We ran r2SCAN+rVV10 on the reaction O-H* + NbCl5 → O-NbCl4* + HCl (first ligand exchange) on α-cristobalite SiO2(101) with 4.9 single silanols per nm² (1.63 nm² cell) and found that its length of the new Nb-O bond in the product is 1.83 Å.